Within PBEsol + Kubo-Greenwood, randomly placed Mg atoms on Ta sites in Ta (Im-3m) (6.0 per 100 lattice sites, atoms at rest, averaged over directions) is found to have a ρ_0 of 29.8 μΩ-cm and a concentration-normalised residual resistivity of the defects of 5.0 μΩ cm per % of sites.
Randomly distributed Si_Y substitutional defects in YSi (Cmcm, no. 63) (6.2 per 100 lattice sites, or 12% of the Y sites, atoms at rest, averaged over directions) was studied in LDA + Kubo-Greenwood on PBEsol geometries (remark: many defects may have changed form on relaxing), where its ρ_0 equals 142 μΩ-cm and its concentration-normalised residual resistivity of the defects equals 23 μΩ cm per % of sites.
Randomly distributed Ir_W substitutional defects in W (Im-3m, no. 229) (12.0 per 100 lattice sites, atoms at rest, averaged over directions) was studied in PBEsol + Kubo-Greenwood, where its ρ_0 equals 51.7 μΩ-cm and its concentration-normalised residual resistivity of the defects equals 4.3 μΩ cm per % of sites.
Within LDA + Kubo-Greenwood on PBEsol geometries, randomly distributed Ta_Cu substitutional defects in Cu (Fm-3m, no. 225) (2.9 per 100 lattice sites, atoms at rest, averaged over directions) is found to have a ρ_0 of 36.8 μΩ-cm and a concentration-normalised residual resistivity of the defects of 13 μΩ cm per % of sites.
Within PBEsol + Kubo-Greenwood, a random distribution of interstitial boron in AlRu (Pm-3m, no. 221) (2.8 per 100 lattice sites, atoms at rest, averaged over directions) (remark: not checked against measurements) is found to have a ρ_0 of 8.3 μΩ-cm and a concentration-normalised residual resistivity of the defects of 2.9 μΩ cm per % of sites.
a-Ru₆₅Ta₃₅ (melt-quenched, atoms at rest) was studied in r²SCAN + Kubo-Greenwood on PBEsol geometries (remark: this method missed its lab check on glasses; a learned potential made the glass), where its zero-temperature resistivity equals 139 μΩ-cm.
Within PBEsol + Kubo-Greenwood, disorder due to antisite defects in ScSi (Cmcm, no. 63) (long-range order parameter 0.75, where 1 is ordered and 0 random, atoms at rest, averaged over directions) (remark: not checked against measurements; the lattice partly rebuilt itself on relaxing; a cell changed shape, which a film might not allow; not fully relaxed) is found to have a ρ_0 of 193 μΩ-cm.
Randomly placed Cl atoms on Si sites in ZrSi2 (Cmcm) (5.9 per 100 lattice sites, or 9% of the Si sites, atoms at rest, averaged over directions) was studied in LDA + Kubo-Greenwood on PBEsol geometries, where its ρ_0 equals 141 μΩ-cm and its concentration-normalised residual resistivity of the defects equals 24 μΩ cm per % of sites.